rutile-type TiO2, (100) film strained 25% of the way to the lattice of SnO2, space group Pnn2
functional: DFT (PBEsol)
remark: not checked against measurements
lowest zone-center optical phonon (24-atom cell, no LO-TO splitting): 54 cm-1
highest zone-center optical phonon (24-atom cell, no LO-TO splitting): 798 cm-1

perovskite modification of CaTiO3, (001) film at +3% biaxial strain, space group Pmn21
functional: DFT (PBEsol)
remark: not checked against measurements
lowest zone-center optical phonon (20-atom cell, no LO-TO splitting): 114 cm-1
highest zone-center optical phonon (20-atom cell, no LO-TO splitting): 787 cm-1

perovskite modification of SrTiO3, 0% biaxially strained (111) film, Cc structure
functional: DFT (PBEsol)
remark: not checked against measurements; its symmetry isn't settled
lowest zone-center optical phonon (20-atom cell, no LO-TO splitting): 23 cm-1
highest zone-center optical phonon (20-atom cell, no LO-TO splitting): 823 cm-1

anatase TiO2 with 2 Er for Ti and 1 O vacancy in 8 formula units, lowest arrangement found, stress-free, space group P1
functional: DFT (PBEsol)
remark: not checked against measurements; the anatase cell is probably only metastable; the anatase cell is partly reconstructed
lowest zone-center optical phonon (23-atom cell, no LO-TO splitting): 61 cm-1
highest zone-center optical phonon (23-atom cell, no LO-TO splitting): 918 cm-1

perovskite modification of BaZrO3, C2/m film in (001) orientation, strained 0% along both in-plane directions
functional: DFT (PBEsol)
remark: not checked against measurements; its symmetry isn't settled
lowest zone-center optical phonon (20-atom cell, no LO-TO splitting): 16 cm-1
highest zone-center optical phonon (20-atom cell, no LO-TO splitting): 787 cm-1

MgO (rock salt), R-3m film in (111) orientation, strained -1% along both in-plane directions
functional: DFT (PBEsol)
remark: not checked against measurements
lowest zone-center optical phonon (16-atom cell, no LO-TO splitting): 281 cm-1
highest zone-center optical phonon (16-atom cell, no LO-TO splitting): 571 cm-1

perovskite SrTiO3 with 1 Na for Sr and 1 F for O in 8 formula units, lowest arrangement found, stress-free, space group Cm
functional: DFT (PBEsol)
remark: not checked against measurements
lowest zone-center optical phonon (40-atom cell, no LO-TO splitting): 47 cm-1
highest zone-center optical phonon (40-atom cell, no LO-TO splitting): 825 cm-1

superlattice of alternating (111) layers of perovskite SrTiO3 and CaZrO3, repeated bilayer of 1 and 1 cation planes, free of stress, monoclinic space group Pc
functional: DFT (PBEsol)
remark: not checked against measurements
lowest zone-center optical phonon (40-atom cell, no LO-TO splitting): 81 cm-1
highest zone-center optical phonon (40-atom cell, no LO-TO splitting): 786 cm-1